Simulation summary

GGA-PBEsol predicts that SrH₂F₄ in No. 70 has a bulk modulus of 49 GPa. r²SCAN gives Hg2ZnSTe2 in I-4m2 a bulk modulus of 48 GPa. PET-OMat-S (machine-learned potential) predicts that Zr₅Cu₂Zn in No. 139 has a bulk modulus of 97 GPa. MACE-MPA-0 (machine-learned potential) gives KLuTe₂ in No. 166 (fixed KGdTe₂ cell) a bulk modulus of 20 GPa.